Simulation summary

- gaseous InEt2Cl, name: chlorodiethylindium: G0W0@ωB97X-D3(BJ)//ωB97X-D3(BJ) binding energy of occupied level 1 counted down from the HOMO, degenerate levels counted once 9.3 eV
- baddeleyite-type hafnium(IV) oxide, nearest-neighbor In_Hf–Cuᵢ pair, charge -1, spin 1/2, about C1 symmetry, nucleus: O with 4 Hf at 2.12 to 2.30 Å, 2.89 Å from the atom with the most spin: r2SCAN on HSE06 geometries (remark: this charge is never the stable one) ¹⁷O CQ -0.47 MHz, ∫(ρ↑ − ρ↓) dV over the atom's Voronoi cell 0.063 electrons